DFT results

compound & symmetry & functional & remark & bulk elastic modulus [GPa] \\
\hline
cubic MnRhPtZn & F-43m & HSE06 & - & 172 \\
rhombohedral Zn3S2Te & R3m & PET-OMAD-S (machine-learned potential) & - & 63 \\
tetragonal La4Co3IrGe4 & I-42m & PET-OMat-S (machine-learned potential) & - & 48 \\
hexagonal CoZn2Al6 & P-62m & PBEsol & - & 91 \\
tetragonal TiCrIr6 & P4/mmm & PET-OMat-S (machine-learned potential) & - & 293 \\
tetragonal Ru4Zn2GaGe & P4/mmm & PBEsol & - & 227 \\
Ti4MoCo3 & P4/mmm & PBEsol & - & 190 \\
rhombohedral WSiC2 & R3m & PET-MAD-S 1.6 (machine-learned potential) & - & 237 \\
tetragonal Ta2ZrVN4 & P4mm & PBEsol & not the ground state; doubtful & 316 \\
AlB6N4P3 & R3m & PBEsol & - & 208 \\
monoclinic Rb2Ag2ThO4 & C2/m & PBEsol & - & 54 \\
tetragonal TaV2N3 & P4/mmm & r²SCAN & - & 287 \\
monoclinic Cd2HgSTe2 & Cm & PET-OMAD-S (machine-learned potential) & - & 45 \\
WTa2Mo3 & Cmm2 & EAM (force field) & - & 245 \\
cubic Nb6IrRh & Pm-3 & r²SCAN & - & 225 \\
rhombohedral Zn2Sn2S3Se & R3m & r²SCAN & doubtful: it relaxed to a cell whose proportions differ from the given one's by over 8% & 21 \\